CsCOF3 [P21/c], (100) surface by r2SCAN+rVV10 → γ_surf 0.20 J m⁻²
(001) orthorhombic La4O4Se3 surface [Amm2] by DFT-r2SCAN → γ_surf 0.77 J m⁻²